Computed values

Formula & System & Theory & Remark & Computed band gap (counting any defect levels) [eV] \\
\hline
BeO in the flat-layer P6_3/mmc-type hexagonal structure (planarity imposed), 25% of cation sites occupied by Mg & no applied stress, one SQS realization with cell contents Be$_{36}$Mg$_{12}$O$_{48}$ & LDA & the same calculation in HSE06 missed its lab check & 5.0 \\